## low-density a-InGaZnO4 (ρ = 5.53 g/cm³), Zn atom (bonded to 4 O; 3.11 Å from the defect) at an O vacancy (charge +2; the missing O was bonded to 1 Ga and 2 Zn; nearest metals Zn at 2.2 Å, Ga at 2.3 Å, Zn at 2.5 Å, Zn at 3.1 Å and Ga at 3.7 Å)
r2SCAN meta-GGA results
remark: such values missed their lab check; a learned potential made the glass
⁶⁷Zn NMR quadrupolar coupling parameter C_Q: 25.7 MHz
quadrupolar asymmetry: 0.44